Sc2NiPdSb2 [Pm] by r2SCAN => mean electron effective mass 0.88 electron masses
C₂₀H₂₀MnN₆O₁₀ [No. 2] by r2SCAN+rVV10 => mean electron effective mass 6.60 electron masses
MoCrF₆ [No. 148] by r2SCAN+U => mean electron effective mass 1.90 electron masses
MoNa₆Br₁₂ [No. 148] by r2SCAN+rVV10 => mean electron effective mass 11.00 electron masses
WThBaN₄ [No. 11] by r2SCAN => mean electron effective mass 1.20 electron masses
KAg3Cd(CN)6 [P312] by r2SCAN => mean electron effective mass 0.62 electron masses
Zn₂Ca₂Sb₃ [No. 12] by r2SCAN+rVV10 => mean electron effective mass 0.30 electron masses
CuAu3F9 [C2221] by r2SCAN => mean electron effective mass 1.30 electron masses
cubic perovskite CdCsF₃ [No. 221] by r2SCAN => mean electron effective mass 0.43 electron masses
C11H19N3O6 [P-1] by r2SCAN+rVV10 => mean electron effective mass 10.00 electron masses
Mn₃CaCs₄F₁₂ [No. 229] by r2SCAN+U => mean electron effective mass 0.48 electron masses
FeCuSr₂O₃S [No. 129] by HSE06 => mean electron effective mass 21.00 electron masses
K3NaZn2F8 [P-3m1] by r2SCAN => mean electron effective mass 0.64 electron masses
CN [No. 58] by r2SCAN => mean electron effective mass 0.96 electron masses
CrSbBr₆ [No. 5] by r2SCAN+U+rVV10 => mean electron effective mass 7.80 electron masses
Li₂NaCs₂I₅ [No. 12] by r2SCAN+rVV10 => mean electron effective mass 0.34 electron masses
Mg2CrF6 [P42/mnm] by r2SCAN+U => mean electron effective mass 5.30 electron masses
PtTl₂K₂O₆ [No. 12] by r2SCAN => mean electron effective mass 0.66 electron masses
Tl₄KCl₅ [No. 71] by r2SCAN+rVV10 => mean electron effective mass 0.56 electron masses
Pb2InNpBr8 [P2/m] by r2SCAN+rVV10 => mean electron effective mass 45.00 electron masses
In₃FeNa₄O₈ [No. 166] by r2SCAN+U => mean electron effective mass 0.78 electron masses
V₃MnZn₂O₈ [No. 12] by r2SCAN+U => mean electron effective mass 1.30 electron masses
InHgSI [No. 156] by r2SCAN+rVV10 => mean electron effective mass 0.17 electron masses
RhFe₂Sr₃O₉ [No. 164] by r2SCAN+U => mean electron effective mass 1.30 electron masses
BaPdTe [P-6m2] by r2SCAN+rVV10 => mean electron effective mass 0.56 electron masses
GaInCu₂S₄ [No. 82] by r2SCAN => mean electron effective mass 0.15 electron masses
VSnTlBr₆ [No. 149] by r2SCAN+U+rVV10 => mean electron effective mass 7.10 electron masses
PbCu₂Te₂O₆Cl₂ [No. 4] by r2SCAN => mean electron effective mass 8.10 electron masses
ZrCu₂Cs₂Te₄ [No. 21] by r2SCAN+rVV10 => mean electron effective mass 0.62 electron masses
Ge₂S₅ [No. 2] by r2SCAN+rVV10 => mean electron effective mass 0.83 electron masses
Mg2SiO4 [Fddd] by r2SCAN => mean electron effective mass 0.40 electron masses
C₅H₉N₂O₈Y [No. 20] by r2SCAN+rVV10 => mean electron effective mass 6.30 electron masses